r²SCAN+rVV10 gives IrSF [R3m] (at 600 K) a wavenumber below which vibrational modes carry 50% of the heat current of 60 cm^-1 and a wavenumber below which vibrational modes carry 90% of the heat current of 126 cm^-1.